Computed values

compound & method & remark & log10 of the desorption rate constant in s⁻¹ (200 °C) & log10 of the desorption rate constant in s⁻¹ (300 °C) & log10 of the desorption rate constant in s⁻¹ (400 °C) \\
\hline
BH₂OH on Mo(111) & detailed balance with unit sticking on optB88-vdW//rev-vdW-DF2 & the same calculation in rev-vdW-DF2 missed its lab check on binding energies & -1.5 & 1.8 & 4.0 \\